Computed values

r2SCAN run on InAl7N8 (Cm), interstitial Co, an ordered alloy finished: closest cobalt–nitrogen distance, charge state +3 = 1.95 angstrom, closest cobalt–nitrogen distance, charge state +2 = 1.95 angstrom, closest cobalt–nitrogen distance, charge state +1 = 2.09 angstrom, closest cobalt–nitrogen distance, charge state 0 = 1.86 angstrom, closest cobalt–nitrogen distance, charge state -1 = 1.95 angstrom